Simulation summary

cubic Rb2ZrBr6 (rubidium zirconium bromide) (Fm-3m) was studied in r2SCAN+rVV10, where its minimum optical vibrational frequency equals -9 cm-1 and its highest zone-centre vibrational frequency including the LO shift equals 264 cm-1. orthorhombic intermetallic Dy2Pd3Ga5 (Ibam) was studied in r²SCAN, where its r2SCAN full-QHA average linear CTE at 300 K equals 13.2 ×10⁻⁶ K⁻¹ and its percentage of the positive CTE contribution offset by negative-Grüneisen modes at 300 K (r2SCAN) equals 0.0 %.